First-principles data

Calculations on Ba2O12Si3Te2 (Fdd2) with DFT (r2SCAN) yield a magnetic moment of 0.0 μB/atom.

With DFT (r2SCAN), we obtain for Ba6O21SbTlZr6 (R-3) a magnetic moment of 0.0 μB/atom.

Calculations on the titanium nitride TiN3 (P4/nmm) with DFT (r2SCAN) yield a magnetic moment of 0.0 μB/atom.

Calculations on BiO6PdSb (P312) with vdW-DF-cx yield a magnetic moment of 0.0 μB/atom.

With r²SCAN+rVV10, we obtain for Rb2CdCl4 (I4/mmm) a magnetic moment of 0.0 μB/atom.

With r²SCAN+rVV10, we obtain for ordered MoTe1.25Se0.75 (Pm) a magnetic moment of 0.0 μB/atom.

With DFT (r2SCAN), we obtain for Li2Rh (R32) a magnetic moment of 0.0 μB/atom.

Calculations on the magnesium nickel oxide MgNiO2 (P4/nmm) with r²SCAN+U yield a magnetic moment of 0.0 μB/atom.

With DFT (r2SCAN), we obtain for the Sm-Lu-Bi compound SmLu2Bi3 (P-3m1) (remark: 4f moments left out) a magnetic moment of 0.0 μB/atom.

Calculations on AgCrP2S6 (R3) with DFT (r2SCAN) yield a magnetic moment of 0.3 μB/atom.

With DFT (r2SCAN), we obtain for Y2Sc3O7 (C2/m) a magnetic moment of 0.0 μB/atom.

Calculations on the Cs-Au compound Cs3Au7 (P-1) with rev-vdW-DF2 yield a magnetic moment of 0.0 μB/atom.

Calculations on half-Heusler AsIrZr (F-43m) with DFT (r2SCAN) yield a magnetic moment of 0.0 μB/atom.

With hybrid DFT (HSE06), we obtain for Cu2AgSnP7 (P-1) a magnetic moment of 0.0 μB/atom.

Calculations on the silver gold antimonide Ag3Au2Sb (P4/mmm) with r²SCAN+rVV10 yield a magnetic moment of 0.0 μB/atom.

Calculations on the hafnium beryllium carbide Hf3Be2C4 (R-3m) with DFT (r2SCAN) yield a magnetic moment of 0.0 μB/atom.

Calculations on the barium lutetium indium oxide Ba3Lu2In2O9 (R3) with DFT (r2SCAN) yield a magnetic moment of 0.0 μB/atom.

With DFT (r2SCAN), we obtain for ordered Ga0.75Al0.25N (Pmn21) a magnetic moment of 0.0 μB/atom.

Calculations on the calcium iron nickel hydride Ca2FeNiH6 (Fm-3m) with DFT (r2SCAN) yield a magnetic moment of 0.0 μB/atom.

With DFT (r2SCAN), we obtain for Ta16B15 (Cmm2) a magnetic moment of 0.0 μB/atom.

With DFT (r2SCAN), we obtain for the niobium nickel germanide Nb4NiGe (I422) a magnetic moment of 0.0 μB/atom.

With DFT (r2SCAN), we obtain for Ni3GaGe2 (P6/mmm) a magnetic moment of 0.0 μB/atom.

Calculations on the Y-Ir-Cu compound Y2Ir3Cu (P4332) with DFT (r2SCAN) yield a magnetic moment of 0.0 μB/atom.

With DFT (r2SCAN), we obtain for NaRh3Ga2 (P6/mmm) a magnetic moment of 0.0 μB/atom.

Calculations on SrZr2N3 (P-3m1) with r²SCAN+rVV10 yield a magnetic moment of 0.0 μB/atom.

Calculations on Sn2TaMoO6 (Fm-3m) with r²SCAN+U yield a magnetic moment of 0.0 μB/atom.

Calculations on CuPtS3Sb (P212121) with r²SCAN+rVV10 yield a magnetic moment of 0.0 μB/atom.

With r²SCANh, we obtain for C3Ca7F8N6 (C2/m) a magnetic moment of 0.0 μB/atom.

With DFT (r2SCAN), we obtain for AgAlCd3Ga5N6 (P3m1) a magnetic moment of 0.0 μB/atom.

With r²SCAN+rVV10, we obtain for Sr4Bi3 (I-43d) a magnetic moment of 0.0 μB/atom.

With r²SCAN+rVV10, we obtain for Sr2RuC18H18Br4Cl2 (P-1) a magnetic moment of 0.0 μB/atom.

With r²SCAN+rVV10, we obtain for the radium tin oxide Ra3SnO (Pm-3m) a magnetic moment of 0.0 μB/atom.